DFT results

Task: estimate the DFT-PBEsol result for the band of the antisymmetric C-H stretch of CH3 bonded to N (the higher in wavenumber of 2 such; one mode per cell) at the reacting site after the step O-HfCl3* + MeNH2 → O-HfCl2(NHMe)* + HCl (earlier: HfCl4 binds at O-H and loses Cl as HCl) on SiO2(101) (α-cristobalite, 4.9 single silanols/nm²) (1.6 nm² cell) (remark: another conformer than in r2SCAN+rVV10; the product may have lower forms).
Answer: mean length of the stretching bonds 1.101 Å

Q: What does DFT-PBEsol give for the band of the Mo-O stretch of O bonded to Hf and Mo (one mode per cell) at the reacting site after the step O-H* + O-MoO2Cl* → (O)2MoO2* + HCl (earlier: MoO2Cl2 binds at O-H and loses Cl as HCl) on hydroxylated monoclinic HfO2(001), with 7.6 bridging OH per nm² (1.1 nm² cell) (remark: the product may have lower forms)?
A: The mean length of the stretching bonds is 1.792 Å.

Q: What does r2SCAN+rVV10 give for the band of the Si-O stretch of O bonded to three Al and Si (mixed with the symmetric Al-O stretch of O bonded to three Al and Si; one mode per cell) at the reacting site after the step SiMe2(NMe2)2 → SiMe2(NMe2)* + NMe2* on bare α-Al2O3(0001) slab (1.4 nm² cell) (remark: other bonds also changed, which the equation doesn't show; the product may have lower forms)?
A: The mean length of the stretching bonds is 1.703 Å, the Cartesian force constant between the bond's two atoms (along the bond) is 15.1 eV/Å² and the share of the named motion in the band is 41 %.

Q: What does rev-vdW-DF2 give for the band of the symmetric Si-C stretch of CH3 bonded to Si (one mode per cell) at the reacting site after the step O-H* + SiMe3(NMe2) → O-SiMe3* + HNMe2 on hydroxylated (001)-oriented monoclinic ZrO2 surface with 7.5 × 10¹⁴ bridging OH/cm² (1.1 nm² cell) (remark: the product may have lower forms)?
A: The mean length of the stretching bonds is 1.880 Å.

Q: What does DFT-PBEsol give for the band of the antisymmetric C-H stretch of CH2 bonded to C and Ir (one mode per cell) at the reacting site after the step Ru(EtCp)2 → C14H17Ru* + H* (Ru(EtCp)2 dissociates at a C-H bond of an ethyl's CH3) on pristine Ir(111) (1.0 nm² cell) (remark: the product may have lower forms)?
A: The mean length of the stretching bonds is 1.106 Å.

Q: What does DFT-PBEsol give for the band of the Ga-O stretch of OH bonded to Ga (the higher in wavenumber of 2 such; one mode per cell) at the reacting site before the step O-H* + O-AlCl2* → (O)2AlCl* + HCl (earlier: AlCl3 monomer binds at O-H and loses Cl as HCl) on amorphous InGaZnO4 surface with 6.9 OH groups per nm² (1.2 nm² cell) (remark: one small patch, and a learned potential made the glass; other bonds also changed, which the equation doesn't show)?
A: The mean length of the stretching bonds is 1.788 Å.

Task: estimate the rev-vdW-DF2 result for the band of the antisymmetric N-H stretch of weakly hydrogen-bonded NH2 bonded to Si (one mode per cell) at the reacting site after the step N-H* + HfCl4 → N-HfCl3* + HCl on amorphous Si3N4 surface terminated with 4.3 NH2 and 4.3 NH groups per nm² (1.2 nm² cell) (remark: one small patch, and a learned potential made the glass; the product may have lower forms).
Answer: mean length of the stretching bonds 1.022 Å

Task: estimate the r2SCAN+rVV10 result for the band of the C-C stretch of CH2 bonded to C and two Mo (mixed with the wag of CH2 bonded to C and two Mo; one mode per cell) at the reacting site after the step Et* → CH2=CH2* + H* (earlier: Et is adsorbed alone) on pristine Mo(110) (1.1 nm² cell) (remark: the product may have lower forms).
Answer: mean length of the stretching bonds 1.498 Å, Cartesian force constant between the bond's two atoms (along the bond) 18.1 eV/Å² and share of the named motion in the band 62 %

Q: What does r2SCAN+rVV10 give for the band of the antisymmetric N-C stretch of CH3 bonded to N (mixed with the skeletal bend at Ga bonded to N and three O; one mode per cell) at the reacting site after the step SiMe3(NMe2) → SiMe3* + NMe2* on β-Ga2O3(010) with no adsorbed species (1.4 nm² cell) (remark: the product may have lower forms)?
A: The mean length of the stretching bonds is 1.489 Å, the Cartesian force constant between the bond's two atoms (along the bond) is 16.5 eV/Å² and the share of the named motion in the band is 75 %.

Q: What does DFT-PBEsol give for the band of the Ge-H stretch of GeH bonded to Ge and two Si (one mode per cell) at the reacting site after the step PH3(g) → PH2* + H* (at two bonded surface atoms (bare Ge and bare Ge)) on otherwise H-covered Si(110) (1.3 nm² cell) (remark: the product may have lower forms)?
A: The mean length of the stretching bonds is 1.549 Å.